First-principles data

r2SCAN+rVV10 predicts that triclinic C16H13BrN4O4S (P-1, no. 2) has an energy above hull of 392 meV/atom, a cohesive energy of 4.91 eV/atom and a density of 1.78 g/cm³.